Simulation summary

ThCu2P2(0001) with a BiSe2(10-1) overlayer | r2SCAN+rVV10 | work of separation (WoS) 0.769 J m⁻² | shortest interatomic distance across the interface 2.40 angstrom | interface dipole potential step ΔV 0.0772 eV
Pnma Ca2SiO4(100) on F-43m CdSe(110) | r2SCAN+rVV10 | work of separation (WoS) 0.613 J m⁻² | shortest interatomic distance across the interface 2.24 angstrom | interface dipole potential step ΔV -2.19 eV